Calculated properties

| compound | space group | case | theory | result |
|---|---|---|---|---|
| Hf5RhNi4 | P4/mmm, #123 | - | MACE-MPA-0 (machine-learned potential) | G_VRH 40.00 GPa; Hill-averaged Young's modulus 109.8 GPa; C11 192.7 GPa; C12 120.5 GPa; C13 118.5 GPa; C33 191.5 GPa |
| Ga2Mg5Bi | I4/mmm, #139 | (001) in-plane biaxial strain of +1.6% | HSE06 | computed bandgap 0.00 eV |